{"compound": "rhodium thermal ALD on Rh(111), precursor RhCl3, second reactant NH3, third reactant H2", "system": "doses: 10 Pa for 2 s then 100 Pa for 10 s then 100 Pa for 10 s, with 5 s purges", "method": "a mean-field microkinetic model on rev-vdW-DF2 (worse than guessing on published processes)", "remark": "this model missed its lab check; by-products leave only because the model's crowding weakens their binding; self-limited growth; growth may be false, as a reactant would probably just condense", "net number of Rh atoms deposited per unit area per cycle at 200 °C [atoms/nm²]": 3.6}